Simulation summary

Q: What does PBEsol give for the (0 0 1) surface plane of tungsten carbide in #63 (slab thickness = 8.9 Å)?
A: The DOS near EF (about ±0.2 eV) is 0.552 states/eV per atom.

Task: estimate the PBE result for K2NaCl3 in #139.
Answer: unit-cell edge length a 4.397 Å, c-axis length 18.38 Å, ρ_calc 1.940 g/cm³, nearest-neighbor distance averaged over all atoms 2.976 Å and mean nearest-neighbour (NN) distance of sodium for a coordination number of 6 3.042 Å

Q: What does r2SCAN+rVV10 give for a 2D sheet of ε-indium monoselenide in #187 (3 layers thick)?
A: The conduction-band effective mass is 0.16 mₑ.

Q: What does PBEsol give for the (0 1 0) surface plane of GST in #8 (slab thickness = 12.0 Å)?
A: The surface formation energy is 0.2 J/m2.

Task: estimate the PBEsol result for InGa3Sb4 in P-43m.
Answer: highest phonon frequency at q = 0 for the cell used in the calculation 209.9 cm⁻¹ and mixing energy relative to InSb and GaSb in the F-43m structure 11.57 meV atom⁻¹

Q: What does PBEsol give for the (11-20) surface plane of InGaO3 in #161 (slab thickness = 7.9 Å)?
A: The surface formation energy is 1.3 J/m2.

Q: What does PBE give for the (0001) surface of Sn in P63/mmc (15.3 Å film, hydrogen-capped)?
A: The slab thickness between the outermost non-H nuclei is 12.35 Å and the shortest distance between non-H atoms is 2.859 Å.

Task: estimate the PBEsol result for the (11-20) surface plane of Ca2SbBr in #187 (slab thickness = 10.6 Å).
Answer: IP 4.5 eV

Task: estimate the MACE-MPA-0 (machine-learned potential) result for TiGeO4 in #71 (remark: doubtful: the cell and its end members may not have kept one structure).
Answer: mixing energy relative to TiO2 and GeO2 in the I4/mmm structure 36.10 meV atom⁻¹

Q: What does HSE06@PBE give for a (110)-cut slab of GaAlN2 (t_film ≈ 10 Å, surface ∥ parent {100}_cubic, outermost Al → Y)?
A: The electron affinity (EA) is 3.9 eV.

Q: What does BLYP give for Ta3Nb3C2N4 in #5?
A: The DOS near EF (about ±0.4 eV) is 0.251 states/eV per atom.

Task: estimate the PBE result for the (1 1 0) surface plane of TiTaO4 in #109 (slab thickness = 9.5 Å).
Answer: electron affinity (EA) 4.3 eV

Task: estimate the r2SCAN+D3(BJ) result for Rb2SeBr3Cl3 in #166.
Answer: formation energy from the elements -1.3 eV per atom

Q: What does optB86b-vdW give for BaPd2PAs in #99?
A: The DOS near EF (about ±0.4 eV) is 0.380 states/eV per atom.

Q: What does LDA give for the (010) surface of Cd2SnO4 in Pbam (10.0 Å film) (remark: doubtful: it includes the strain energy of another functional's geometry)?
A: The surface formation energy is 1.1 J/m2.

Task: estimate the LDA result for the (1 0 0) surface plane of Si3Ge2Sn in #44 (6.0 Å thick hydrogen-passivated film).
Answer: electron affinity (EA) 3.5 eV